Gd2BiO2 in Fmmm was studied in GGA-PBEsol, where its DOS within ~0.4 eV of EF equals 0.150 states/eV per atom, its spin polarisation of the electronic states near the Fermi level equals -16.48 % and its largest single-site spin moment (m_max) equals 6.769 μ_B.
Within vdW-DF-C09, a neutral Sc-on-Au antisite defect in Sc5Pd2Au in I4/mcm (32-atom cell) is found to have a DOS within ~0.4 eV of EF of 1.148 states/eV per atom.
Within PBEsol+SOC, a neutral U vacancy in UAsSb in P4/nmm (24-atom cell) is found to have a DOS within ~0.4 eV of EF of 1.487 states/eV per atom, a largest single-site spin moment (m_max) of 1.349 μ_B and a maximum absolute site-resolved orbital moment m_orb of 2.101 μ_B.
CoNi2Cu2 in C2 was studied in r2SCAN meta-GGA, where its DOS within ~0.4 eV of EF equals 0.790 states/eV per atom, its spin polarisation of the electronic states near the Fermi level equals -58.50 % and its largest single-site spin moment (m_max) equals 1.955 μ_B.
Within BLYP, KRbPt2F12 in R-3m is found to have a DOS within ~0.4 eV of EF of 0.900 states/eV per atom.
A neutral In-on-Ni antisite defect in Ni4CuIn in F-43m (24-atom cell) was studied in HSE06 hybrid DFT (remark: not the ground state; doubtful), where its DOS within ~0.4 eV of EF equals 0.580 states/eV per atom.
CaAg2TeSe4 in Imma was studied in r²SCAN+D3(BJ)-ATM, where its DOS within ~0.4 eV of EF equals 0.370 states/eV per atom.
Within HSE12, Mg-site Sn (13-fold site) in Mg6PtGa2 in P31m (1 in 36) is found to have a DOS within ~0.4 eV of EF of 0.292 states/eV per atom.
Within GGA-PBEsol, the neutral Mg vacancy (site 2 of 3) in SrMg5Y4 in P4/mmm (40-atom cell) is found to have a DOS within ~0.4 eV of EF of 1.041 states/eV per atom.
The neutral Y vacancy (next to 4 Bi and 2 Sb) in Y4SbBi3 in P2/c (32-atom cell) was studied in HISS, where its DOS within ~0.4 eV of EF equals 0.243 states/eV per atom.
Within r²SCAN+D3(BJ)-ATM, a neutral H interstitial defect in VO (vanadium monoxide) in P4/nmm (32-atom cell) (remark: doubtful: the cells may differ in a second way, such as a distortion that only some of them made, so their differences needn't come from the stated change) is found to have a DOS within ~0.4 eV of EF of 0.303 states/eV per atom.
W-site Mo in Nb6WRh in Pm-3 (1 in 4) was studied in HSE06 hybrid DFT, where its DOS within ~0.4 eV of EF equals 0.744 states/eV per atom.
Al-site In (4-fold site) in Sr2Pt4CuAl3 in P-4m2 (1 in 12) was studied in GGA-PBEsol, where its DOS within ~0.4 eV of EF equals 0.448 states/eV per atom.
HfRu2Si2 in I4/mmm was studied in r2SCAN meta-GGA, where its DOS within ~0.4 eV of EF equals 0.357 states/eV per atom.
Within DFT-LDA, A15 Mo3Ir is found to have a DOS within ~0.4 eV of EF of 1.098 states/eV per atom.
Within r²SCAN+SOC, the neutral C vacancy (next to 6 Hf) in Hf3ZrC2Sn2 in P3m1 (32-atom cell) is found to have a DOS within ~0.4 eV of EF of 0.410 states/eV per atom.
Within WC, Pt-site Cu in ZrPtSi in P63mc (1 in 12) is found to have a DOS within ~0.4 eV of EF of 0.306 states/eV per atom.
Within HSE06 hybrid DFT, Pb-site Ta in PbO2 (lead dioxide) in Pnma (1 in 8) is found to have a DOS within ~0.4 eV of EF of 0.058 states/eV per atom.
Within BLYP, Zr3NbGa2C2 in P3m1 is found to have a DOS within ~0.4 eV of EF of 0.394 states/eV per atom.
Cr4SnSe8 in F-43m was studied in r2SCAN meta-GGA, where its DOS within ~0.4 eV of EF equals 0.279 states/eV per atom, its spin polarisation of the electronic states near the Fermi level equals 74.01 % and its largest single-site spin moment (m_max) equals 3.053 μ_B.
Within vdW-DF-C09, the neutral Sn vacancy in half-Heusler MgPtSn (24-atom cell) (remark: doubtful) is found to have a DOS within ~0.4 eV of EF of 0.466 states/eV per atom.
A neutral Nb-on-Ta antisite in TaNb4Ge3 in C2/c (32-atom cell) was studied in r2SCAN meta-GGA, where its DOS within ~0.4 eV of EF equals 0.514 states/eV per atom.
The neutral Mo vacancy (site 3 of 3) in WMo5N6 in R32 (48-atom cell) was studied in HSE06 hybrid DFT, where its DOS within ~0.4 eV of EF equals 0.406 states/eV per atom.
Within HSE06 hybrid DFT, Sb-site Bi in Ag2GeSbS4 in Pmn21 (1 in 4) is found to have a DOS within ~0.4 eV of EF of 0.109 states/eV per atom.
Within r2SCAN meta-GGA, a neutral Zn-on-Ni antisite defect in ZnNi2Se4 in I41/amd (28-atom cell) is found to have a DOS within ~0.4 eV of EF of 0.555 states/eV per atom.
Mo-site Sb in delta1-molybdenum mononitride (12.5% Sb) was studied in r²SCAN+SOC, where its DOS within ~0.4 eV of EF equals 0.469 states/eV per atom.
Ru-site Ni in TaRuCu2 in I4/mmm (1 in 9) was studied in r²SCAN+rVV10, where its DOS within ~0.4 eV of EF equals 0.360 states/eV per atom.
Within HSE03, the neutral La vacancy (3-fold site) in ordered La4Ge2.5Sn0.5 in I-4 (28-atom cell) is found to have a DOS within ~0.4 eV of EF of 0.554 states/eV per atom.
Within DFT-LDA, D03-ordered triiron aluminide is found to have a DOS within ~0.4 eV of EF of 1.187 states/eV per atom, a spin polarisation of the electronic states near the Fermi level of -3.63 % and a largest single-site spin moment (m_max) of 2.185 μ_B. Experimentally, Fe3Al (Fm-3m) has an ordered moment of 1.46 μB (D03, for Fe, 298 K, A site, neutron diffraction).
Within GGA-PBEsol, Sn-site Ge in Ti5Ga2Sn in Fmmm (1 in 4) is found to have a DOS within ~0.4 eV of EF of 1.228 states/eV per atom.
Pt-site Ni (site 1 of 2) in Ba6Pt2PdAu in R3 (1 in 6) was studied in r²SCAN+rVV10, where its DOS within ~0.4 eV of EF equals 0.592 states/eV per atom.
Within MS1, Hf2Nb2WC5 in R3m is found to have a DOS within ~0.4 eV of EF of 0.273 states/eV per atom.